Calculated properties

LDA run on rocksalt indium nitride, +4.5% shear strain between [110] and [001] finished: mean density of states in a window of roughly ±0.2 eV centred on EF = 0.022 states/eV per atom
LDA run on SbSeCl (P21/m), on the lattice of AsSeCl finished: calculated smallest valence-to-conduction band gap at the same k-point = 0.635 eV
HSE06 run on SnZnNa2SeS3 (Cm) finished: calculated Eg = 2.1 eV
PBEsol run on Ti4CO (P2/m) finished: D_calc = 4.938 g/cm^3, mean nearest-neighbour distance = 2.092 Å, lattice parameter a = 4.778 Å, unit-cell edge length b = 2.974 Å, unit-cell parameter c = 5.196 Å, conventional-cell β = 91.70 deg